Cs2Ca2AsBi [P4mm, No. 99] | PET-OMAD-S (machine-learned potential) | atomic volume: 39.6 Å^3/atom